| Crystal | Symmetry | Case | Theory | Result | expt. |
|---|---|---|---|---|---|
| KAgSe | P4/nmm | neutral Ag vacancy | r2SCAN+rVV10 | vacancy-induced change in total magnetic moment 0.00 μ_B | - |
| orthorhombic LiAgCu2HfTe2S2 | Cmm2, #35 | - | DFT-r2SCAN | magnetic moment per atom 0.00 μB per atom | - |
| cubic Th6Pd16Al7 | Fm-3m, #225 | - | DFT-r2SCAN | theoretical density 10.26 g/cc; decomposition energy (negative if stable) 39 meV per atom; cohesive energy (E_coh) 5.24 eV atom⁻¹; N(EF) 0.47 per eV per atom | - |
| hexagonal SiC | P-6m2, #187 | - | DFT-HSE06 | calculated electronic band gap 1.62 eV | SiC (α, P63mc): band gap = 3.0 eV (300 K) |
| orthorhombic Al2TeO6 | Pnma, #62 | - | DFT-r2SCAN | magnetic moment per atom 0.00 μB per atom | - |
| rhombohedral Sr3BeO4 | R-3c, #167 | - | DFT-r2SCAN | V/N 14.6 Å3/atom | - |
| tetragonal ordered MgTe0.5S0.5 | I-42d, #122 | - | DFT-r2SCAN | V/N 27.7 Å3/atom | - |
| (102) tetragonal ScWO4Cl surface | P4/nmm, #129 | - | DFT-r2SCAN | surface energy σ 0.41 J m-2 | - |
| orthorhombic Rb3Au | Cmcm, #63 | - | r2SCAN+rVV10 | calculated electronic band gap 0.00 eV | - |
| monoclinic Li4MgO3 | P2/c, #13 | - | DFT-HSE06 | V/N 9.2 Å3/atom | - |
| orthorhombic TiTa11WSi3B14 | Pmmn, #59 | - | DFT-r2SCAN | enthalpy of formation -0.80 eV atom⁻¹ | - |
| orthorhombic NiAlBO4 | Pnma, #62 | - | r2SCAN+U | shear modulus 123 GPa; Young's modulus (Y) 308 GPa | - |
| Mg6ScZr5N12 | I-4m2 | - | DFT-r2SCAN | shear modulus 129 GPa; Young's modulus (Y) 317 GPa | - |
| trigonal Li2Ca11Mg21Ga2O36 | P3m1, #156 | - | PBE0 | magnetic moment per atom 0.00 μB per atom | - |
| beta-HfNBr | - | carbon at the nitrogen position (C_{N}) | r2SCAN+rVV10, against HSE06's band edges | EC − ED 1.97 eV; EA − EV 0.99 eV; deepest defect level measured from the nearest band edge 0.99 eV; acceptor-related emission peak energy 1.26 eV; classical capture barrier height in the configuration coordinate diagram 0.74 eV | - |
| (001) monoclinic LiCa6LaTi8O24 surface | Pm, #6 | - | DFT-r2SCAN | surface energy σ 1.16 J m-2 | - |